Q: What does rev-vdW-DF2 give for the reaction Hf(CH3O)(MeCp)2(CH3)* + H* → Hf(MeCp)2(CH3)* + CH3OH* on Si-terminated HfSi(210) (axes b < c < a)?
A: The Hf-O separation at the saddle point for the dissociating bond is 2.41 angstrom, the d(O–H) at the transition state for the incipient bond is 1.24 angstrom, the rigid-slab imaginary frequency at the first-order saddle point, given as a positive number is 1102 cm-1, the transition-state net Bader charge of the adsorbate is -0.05 e and the ZPE correction to the forward barrier is -0.04 eV.